First-principles data

1. pair of neutral Si and Hf atoms in vacuum, b = 0 trajectory on the lowest electronic state found, as a function of relative translational energy: scalar-relativistic MP2 (remark: not checked against measurements; lacks spin-orbit coupling, which matters here) distance of closest approach (at 30 eV) 1.303 Å, distance of closest approach (at 100 eV) 1.036 Å
2. β-Si3N4(0001) with 6.0 NH2 and 6.0 NH per nm², Cl atom (in Cl3Si; bonded to Si; one of 3 alike) of the adsorbed product of the step N-H* + SiCl4 → N-SiCl3* + HCl, coverage 0.67 per nm²: PBEsol ΔSCF on r²SCAN+rVV10 geometries (remark: its lab check passed, but had no case like this; the product may have lower forms) core-level Cl 2p3/2 binding energy (from the vacuum level of the adsorbate-free surface, calibrated to one measured line) 204.52 eV
3. gas-phase dissociative ionization e⁻ + Ir(thd)(CO)2 → Ir(CO)2⁺ + thd + 2 e⁻, thd: 2,2,6,6-tetramethyl-3,5-heptanedionato: r²SCAN-D4//ωB97X-D3(BJ) (remark: not checked against measurements; a ground state's spin is unsure) thermochemical threshold energy at 0 K 13.31 eV
4. hydroxylated α-Al2O3(0001), with 15.3 bridging OH per nm², band of the O-H stretch of hydrogen-bonded OH bonded to two Al (the higher in wavenumber of 2 such; one mode per cell) at the reacting site after the step O-H* + Hf(OMe)4 → O-Hf(OMe)3* + MeOH, 1.4 nm² cell: r²SCAN+rVV10 (remark: such values missed their lab check in r2SCAN+rVV10; the product may have lower forms) harmonic wavenumber 3454 cm-1, harmonic wavenumber with D in place of H 2518 cm-1
5. transition state of the gas-phase reaction MoOF4 + Si(OH)(OSiH3)3 → Mo(OSi(OSiH3)3)(OH)F4, singlet path; second reactant: a molecular model of a lone silanol; surface modeled: silica: ωB97X-V magnitude of the imaginary frequency 1334 cm-1, total Hirshfeld charge on the first reactant's atoms 0.05 e
6. gallium mononitride (GaN), interstitial nickel (Niᵢ), charge +1, spin 1/2, about Cs symmetry, nucleus: Ni with 3 N at 1.92 to 1.98 Å and 6 Ga at 2.31 to 2.46 Å, part of the defect and with the most spin: DFT-HSE06 (remark: transition-metal guests' couplings missed their lab check; much of the isotropic part may be the PAW potential's error; the orbital term is left out, and may be large) principal ⁶¹Ni hyperfine value (smallest in size) -13.7 MHz, principal ⁶¹Ni hyperfine value (middle in size) -21.1 MHz, principal ⁶¹Ni hyperfine value (largest in size) 228 MHz, core-polarization part of the isotropic ⁶¹Ni hyperfine coupling 79.2 MHz
7. one Fe atom on free-standing pristine monolayer 1T-HfSe2: RPBE on r²SCAN+rVV10 geometries (remark: the same calculation in r2SCAN+rVV10 missed its lab check) binding energy (at its deepest site, against the free atom, positive if bound) 2.99 eV, energy relative to the free atom (at the transition state for passing through) -0.97 eV
8. aluminium nitride (AlN) [P6₃mc, hexagonal], ordered alloy with Sc substituting for 1 of 8 Al atoms, wurtzite-type, uncharged Al₇ScN₈ cell in space group P3m1, [0001] tensile loading with all other stresses relaxed to zero: DFT-r2SCAN transverse strain (along [2-1-10], at 15% tensile strain) -2.0 %, transverse strain (along [2-1-10], at 15.6% tensile strain) -2.0 %, transverse strain (along [2-1-10], at 16% tensile strain) -2.0 %
9. gaseous Si(SiMe3)F2, name: difluoro(trimethylsilyl)silicon: ωB97M-V without VV10//ωB97X-D3(BJ) dipole moment 3.09 D
10. P-doped silica glass (PSG, atomic P/Si = 1/8, Si₃₂P₄O₇₄ supercell), reaction Si-O + HF → Si-F + H-O of one molecule with one Si-O bond, one representative site, d(Si–O) = 1.62 Å, ∠Si–O–Si = 148°, attacked Si bound to 4 O, leaving O to 2 Si: r²SCAN on r²SCAN+rVV10 geometries (remark: barely checked against measurements; the glass is a bond-switching model; probably about 0.2 eV too low, to judge by coupled cluster on molecules) transition-state energy (relative to the free gas and the empty glass) 1.21 eV, activation barrier (from the molecule's lowest state beside the bond) 1.41 eV
11. SiO₂(0001) (α-quartz) with a surface hydroxyl density of 9.7 nm⁻² in the form of geminal silanols, etch step (*O)2Si(OH)2 + HCl(g) → (*O)SiCl(OH)2 + *OH (HCl breaking the Si-O back bond), 1.44 nm² slab cell: r²SCAN+rVV10 (remark: this method missed its lab check on barriers) activation barrier (from the adsorbed state) 1.71 eV, transition-state energy (relative to the separated reactants) 1.43 eV, reverse barrier 0.49 eV, overall barrier (largest rise from any state to a later one) 1.71 eV
12. wurtzite AlN with 8.33% Sr and 8.33% Ti on the cation sublattice, unstressed single-domain crystal, disorder represented by a single Al₄₀Sr₄Ti₄N₄₈ quasirandom cell: DFT-r2SCAN (remark: not checked against measurements) elastic constant C11 322 GPa, elastic constant C12 133 GPa, elastic constant C13 111 GPa, elastic constant C33 301 GPa, elastic constant C44 98 GPa
13. hexagonal lanthanum sesquioxide [P3̄m1, trigonal], lanthanum–oxygen divacancy (V_La–V_O), most favourable atomic arrangement for each defect charge: DD-r²SCAN (remark: not checked against measurements) transition level above valence band (-1/-2) 4.79 eV, pressure coefficient of the transition level's height above the valence band (-1/-2) 0 meV/GPa, pressure coefficient of the transition level's depth below the conduction band (-1/-2) 3 meV/GPa
14. C_S in free-standing monolayer 1T-ZrS₂: r²SCAN+rVV10 + SOC (remark: the same atoms are lower as another defect; such values missed their lab check) transition level above valence band (+2/0) 0.51 eV, transition level below conduction band (+2/0) 0.99 eV, transition level relative to the vacuum level (+2/0) -6.25 eV, transition level above valence band (0/-2) 0.91 eV, transition level below conduction band (0/-2) 0.58 eV, transition level relative to the vacuum level (0/-2) -5.85 eV
15. freestanding anatase-phase (I41/amd) TiO₂ nanosheet with (100) faces and 8 cation layers, 2 adsorbed H₂O per face in a 2×1 cell (72 Å²): r²SCAN+rVV10 (remark: not checked against measurements) surface stress along the cell's 7.55 Å edge (positive if tensile) 1.82 N/m, surface stress perpendicular to the cell's 7.55 Å edge (positive if tensile) 1.23 N/m, magnitude of the shear surface stress along the cell's 7.55 Å edge 0.00 N/m
16. Sn(NMe2)4 adsorbed on chlorinated monoclinic HfO2(-111), with 2.3 terminal Cl and 6.9 bridging Cl per nm², molecular adsorption, coverage 0.76 nm⁻²: r²SCAN+rVV10 deformation energy of the surface 0.01 eV, deformation energy of the adsorbate 0.09 eV, interaction energy of the deformed adsorbate and surface -0.78 eV, nonlocal dispersion term of the adsorption energy -0.58 eV